* AgMnF5 (C2/c): r²SCAN formation energy -2.23 eV per atom
* CsCrBr3 (C2/m): r2SCAN+rVV10 calculated least direct gap 0.64 eV
* rhombohedral CoMnO₃ (R3̄, no. 148): r2SCANh band gap by r2SCANh 1.66 eV, excess of the least direct gap over the band gap by r2SCANh 0.03 eV
* rhombohedral Mg₂PCl (R3̄m, no. 166): r2SCAN+rVV10 formation energy -1.23 eV per atom